First-principles data

formula & case & theory & length of the new Ge-F bond in the product [Å] & length of the new Ge-H bond in the product [Å] \\
\hline
hydrogen-terminated germanium (110) with one Ge-H bond per top-layer atom & etch step (*Ge)(*GeH)GeF2 + HF(g) + H2O(g) → (*Ge)GeF3 + *GeH2 + H2O(g) (HF breaking the Ge-Ge chain bond, with H2O as the proton's relay; once the site has reacted with 1 HF), supercell cross-section 1.36 nm² & r2SCAN+rVV10 & 1.74 & 1.53 \\